Calculated properties

Crystal & Space group & Theory & Remark & Electron effective mass m* [m0] \\
\hline
RaSnCl3F3 & P1 & DFT-r2SCAN & - & 0.61 \\
CdAlAsS & R3m, #160 & DFT-PBEsol & - & 0.12 \\
Rb$_2$MnF$_5$Br & I4mm, #107 & DFT-PBEsol & - & 1.51 \\
InGa$_5$ScN$_7$ & R3m, #160 & DFT-r2SCAN & - & 0.18 \\
CsCuC$_2$ & P4/mmm, #123 & SG4 & - & 0.45 \\
GeSnS4 & I-4 & DFT-PBEsol & - & 0.33 \\
YClBr$_2$ & C2/m, #12 & rVV10 & doubtful & 1.20 \\
Cu$_2$HgSiSe$_4$ & I-42m, #121 & HISS & - & 0.14 \\
NaRhS$_2$ & P-3m1, #164 & PBEsol+SOC & - & 0.36 \\
Sc2ZnHfO6 & R3 & r2SCAN+D3(BJ) & - & 1.58 \\
H4 Na4 S1 Se2 Te1 & Cm & DFT-PBEsol & - & 0.28 \\
K$_2$ScSbS$_4$ & P2/m, #10 & DFT-PBEsol & - & 0.81 \\